PBE+D3(BJ) gives a sheet of Sn2ZnO3 [P21/m] (1 layer) an electron affinity (EA) of 2.9 eV. DFT-PBE gives a film, in (100) orientation, of FeNaAs (approximately 8 Å thick, indexed in the ordered unit cell, with Ga on the outermost As sites) a work function Φ of 3.3 eV. PET-OMAD-S (machine-learned potential) predicts that the (100) tetragonal InSc2YN4 surface [I-4m2] (6.9 Å thin film) has a surface energy γ of 1.1 J/m². DFT-PBE gives the (100) orthorhombic MoW surface [Cmmm] (6.3 Å thin film) an average nearest-neighbor distance of 2.612 Å, a film thickness measured between the outermost atomic centers of 4.436 Å and a smallest interatomic separation of 2.608 Å. DFT-PBEsol predicts that substitutional Se on the As site (Se_As) (site 3 of 5) in rhombohedral GaIn4As5 [R3m] (1 of 20 replaced) (remark: doubtful) has a ΔE_sub of -0.1 eV. DFT-PBE predicts that orthorhombic TiHfN [Cmmm] has a density of states N(E) averaged over approximately E_F ± 0.2 eV of 0.456 states/eV per atom. DFT-PBE predicts that a neutral In-on-As antisite (In_As) (site 2 of 2) in monoclinic In5NP2As2 [Cm] (30-atom supercell) (remark: doubtful) has a total spin magnetic moment of the cell of 0.442 μB and a max. atomic spin moment m_s of 0.141 μB. DFT-PBEsol predicts that hexagonal ZrSiC2 [P6_3mc] has a theoretical lowest direct bandgap of 0.843 eV.